When KSr2ScCl8 (P2/m, #10) is calculated with r²SCAN+rVV10 shifted to the HSE06 gap, the n(589 nm) at 27° from c is 1.67, the principal refractive index at 589 nm (27° from a) is 1.69 and the refractive index at 589 nm for light polarized along b is 1.70.
We ran r²SCAN shifted to the HSE06 gap on Ba2Cu2AlF12 (P-1) and found that its 589 nm refractive index along an indicatrix axis inclined at 57° to b is 1.35, its principal refractive index at 589 nm (16° from a) is 1.64 and its n(589 nm) at 33° from c is 1.71.
We ran r²SCAN+U shifted to the HSE06 gap on CeMo3(BO3)4 (R32, #155) and found that its ordinary refractive index at 589 nm is 1.88 and its refractive index at 589 nm for light polarized along c is 1.82.
We ran r²SCAN shifted to the HSE06 gap on Ba2Sr5B4S13 (C2/c, #15) and found that its n(589 nm) at 22° from c is 2.20, its principal refractive index at 589 nm (22° from a) is 2.20 and its refractive index at 589 nm for light polarized along b is 2.26.